Calculated properties

c-BN, magnesium atom occupying a boron lattice site complexed with a boron-site vacancy, in the lowest form on its migration path; r²SCAN (remark: the pair may not be bound; not checked against measurements); P_min (q = -4, E_F at VBM), lowest principal value of the elastic dipole tensor P_ij (P > 0 for expansion) 35.2 eV; median eigenvalue of P_ij for q = -4 and E_F = E_v (positive = lattice expansion) 36.5 eV; most positive principal value of the elastic dipole tensor for charge state -4, Fermi level pinned at the VBM (positive for an expansive defect) 36.7 eV
ScAl7N8 in Cm, Ce on Sc's site, an ordered alloy; r2SCAN with HSE06 band edges (remark: not checked against measurements); zero-phonon line (ZPL) for hole capture at q = 0 3.22 eV; Franck–Condon shift for hole capture at charge 0 0.55 eV; mean phonon energy ħω for hole capture at q = 0 85 meV; lower bound on the Huang–Rhys factor S for hole capture in charge state 0 6.5; classical hole capture barrier from the configuration coordinate diagram (initial charge 0) 3.21 eV; free-to-bound emission linewidth at room temperature (hole capture in charge state 0) 0.53 eV
amorphous mixed oxide of indium, gallium and zinc in the atomic proportions 2:1:3, Zn atom (neighbours O at 1.93, 1.93, 1.95 and 2.07 Å; nearest metal Zn at 2.71 Å; 2.78 Å from the defect) at interstitial H (charge +1; as a hydroxyl; nearest metals In at 2.7 Å, In at 2.8 Å, Zn at 2.8 Å, Zn at 2.8 Å and Ga at 3.1 Å); LAK on r2SCAN geometries (remark: such values missed their lab check; a learned potential made the glass; includes a lasting rearrangement of the glass; the sign means little, as η is near 1); ⁶⁷Zn quadrupole coupling constant (C_Q) -11.2 MHz; η (EFG) 0.90
Sc diffusing along the (11-22)[1-100] STGB of hcp Ru; RPBE (remark: the same calculation in r2SCAN missed its lab check); segregation energy relative to the most stable site in bulk Ru (negative = favourable) -0.51 eV
substitutional S at the Σ9 (221)[1-10] symmetric tilt grain boundary of fcc Cu, one S atom per 0.39 nm² of boundary, pulled along its normal at 0 K with the lateral lattice held, 80-site bicrystal 5.1 Å across at its narrowest with boundaries 12 Å apart, strain counted from the clean bicrystal's length; r²SCAN (remark: not fully relaxed); maximum void radius (center to nearest nucleus) at 21% strain 3.0 Å; peak sideways sliding between neighbouring atoms at ε = 21% 3.5 Å
gas-phase dissociation Mg(EtCp)F⁺ → MgF + EtCp⁺; ωB97M-V//ωB97X-D3(BJ) (remark: not checked against measurements; a ground state's spin is unsure); E_diss at 0 K 3.07 eV
transition state for F penetration into the Si-terminated PtSi(011) surface, axes b < a < c, the most weakly bound atom of an adsorbed layer of 5.1 F atoms/nm² (4 per cell), with the others left on the surface, between its most stable site on the surface and that up to 2.37 Å deep; rev-vdW-DF2 (remark: the saddle leads to a state with a displaced host atom); maximum host-atom displacement induced by all F atoms in the cell 3.12 Å; host deformation energy E_def (per cell, all F atoms combined) 3.75 eV
reaction AlI3* → AlI2* + I* on Al-terminated γ-TiAl(110) precovered with 17.5 F per nm², 1.37 nm² cell; r2SCAN+rVV10//rev-vdW-DF2 (remark: the same calculation in rev-vdW-DF2 missed its lab check on clean surfaces' barriers; the layer has a lower arrangement that the search missed; the surface itself rearranges; the layer rearranges into a lower form than its reference; the search may have missed a lower arrangement of the layer; may include a further rebuilding of the surface; the path may rise further; any barrier to entering the layer is left out; only an estimate, as no saddle converged; the slab's lower magnetic state isn't used); E_TS relative to the gas-phase reactant -0.93 eV
ZrSiO4 in non-crystalline form, reaction Si-O + H2 → Si-H + H-O of one molecule with one Si-O bond, at one 1.64 Å bond picked as typical, with the attacked Si bonded to 4 O, and the leaving O to 2 Si at an angle of 120° to the bond, before the molecule comes; r2SCAN+rVV10 (remark: a learned potential made the glass); Bader effective charge of the Si being attacked 3.25 e; Bader charge of the leaving oxygen -1.62 e
Y2Si2O7 in non-crystalline form, one Kr atom, at one cell's bottleneck, in a ring of 4 Y, 2 Si and 6 O atoms, centred 1.39 Å from the nearest atom of the undisturbed glass, closest contact Kr to O 2.71 Å; r2SCAN+rVV10 (remark: a learned potential made the glass; bonds of the glass change; a lower path may be missing); jump length across the barrier 4.7 Å; net displacement of the most displaced host atom in the barrier-crossing event 0.7 Å; ΔE‡ for that one hop from the shallower to the deeper site (coarser settings) 2.72 eV; E_TS − E(deeper site) for that single hop at coarser settings 3.21 eV
Ir(111) (clean), band of the C-C stretch of CH bonded to two C and Ir (mixed with the bend of CH bonded to two C and Ir; skeletal bend at Ir bonded to two C and 9 Ir; the lower in wavenumber of 2 such; one mode per cell) at the reacting site before the step C5H5* + H* → CpH (earlier: CpH dissociates at a bond to H), 1.0 nm² cell; r2SCAN+rVV10 (remark: not checked against measurements); integrated IR absorption intensity per cell, polarised along the surface normal 0.5 km/mol
4-atom Cu cluster on TiN(111) terminated by a complete F layer at the positions of the next N layer, lowest form found, unreacted with the surface; GGA-PBEsol (remark: the same calculation in r2SCAN+rVV10 missed its lab check; the intact adatom is only metastable; an idealized termination); energy per atom to break the cluster up completely into isolated adatoms on the surface 1.70 eV; E_(N−1) + E_1 − E_N (adsorbed clusters and isolated adatom) 2.44 eV